Calculated properties

ZnAl2SiN4 in I-42m was studied in r2SCAN, where its density equals 4.09 g/cm³, its energy above competing phases equals 14 meV/atom and its cohesive energy equals 5.35 eV/atom.

SrZrSb in I4/mmm was studied in r2SCAN+rVV10, where its density equals 5.69 g/cm³, its energy above competing phases equals 130 meV/atom, its cohesive energy equals 4.41 eV/atom and its states at Fermi level equals 0.76 per eV per atom.

Within r2SCAN, Sn5O6 in P-1 is found to have a density of 5.79 g/cm³, an energy above competing phases of 46 meV/atom and a cohesive energy of 4.52 eV/atom.

Within r2SCAN, Mn2As in Pm is found to have a density of 6.67 g/cm³, an energy above competing phases of 39 meV/atom, a cohesive energy of 3.43 eV/atom and a states at Fermi level of 0.50 per eV per atom.

Sr2(CN2)F2 in Cmce was studied in r2SCAN+rVV10, where its density equals 4.08 g/cm³, its energy above competing phases equals 6 meV/atom and its cohesive energy equals 5.69 eV/atom.

Zr2Si2SbTe in P4mm was studied in r2SCAN, where its density equals 6.53 g/cm³, its energy above competing phases equals 47 meV/atom, its cohesive energy equals 4.98 eV/atom and its states at Fermi level equals 0.27 per eV per atom.

Within r2SCAN+rVV10, ZnSb2O4 in Pbcm is found to have a density of 5.65 g/cm³, an energy above competing phases of 49 meV/atom and a cohesive energy of 4.11 eV/atom.

Zn5In4As4Te5 in Imm2 was studied in r2SCAN+rVV10, where its density equals 5.66 g/cm³ and its energy above competing phases equals 4 meV/atom.

OsSeS in Pmn21 was studied in r2SCAN, where its density equals 9.79 g/cm³, its energy above competing phases equals 39 meV/atom and its cohesive energy equals 4.85 eV/atom.

Rb2CuNbTe4 in Fddd was studied in r2SCAN+rVV10, where its density equals 4.84 g/cm³, its energy above competing phases equals 4 meV/atom and its cohesive energy equals 3.59 eV/atom.

Within r2SCAN, KCu8Mg2InSi4Te4Se12 in Pm (no spin) is found to have a density of 4.99 g/cm³, a cohesive energy of 3.47 eV/atom and a states at Fermi level of 0.008 per eV per atom.

MgSc2Te4 in R-3m was studied in r2SCAN+rVV10, where its density equals 5.12 g/cm³, its energy above competing phases equals 55 meV/atom and its cohesive energy equals 4.16 eV/atom.